Calculated properties

Crystal  Symmetry  System  lab value  Method  Remark  Result
ordered W₀.₅Mo₀.₅S₁.₂₅Se₀.₇₅  -  two-dimensional (2D) nanosheet  -  optB88-vdW  -  calculated smallest direct gap 1.641 eV
GeSiO4  C2  +3% biaxial strain in the (001) plane  -  rigid-ion Morse (force field)  doubtful  volume 19.2 Å³/atom
MnFe2  C2/m  -0.8% biaxial strain in the (010) plane  -  MEAM (force field)  -  energy relative to the unstrained cell 0.590 meV/atom; mean in-plane stress, positive in tension -0.985 GPa
MgZn₅S₆  P3m1, no. 156  -  -  revPBE  -  volume 21.2 Å³/atom
InScZnO₄  R3m, no. 160  at 8 GPa  -  rev-vdW-DF2  -  hole mass (harmonic mean over directions) 1.788 m_e
PtSSe  C2/m, no. 12  -  -  PBE+D3(BJ)  -  volume 18.8 Å³/atom
perovskite potassium metatantalate  -  -  electron mass 0.8 m_e (perovskite, density-of-states, Seebeck coefficient)  optB88-vdW  -  electron effective mass 0.41 m_e
4H-carborundum  -  (0001) biaxial strain, ε_∥ = +2.25%, ε_⊥ = 0  -  PET-OMat-S (machine-learned potential)  -  lowest optical phonon at the zone centre (negative if imaginary) 191.9 cm⁻¹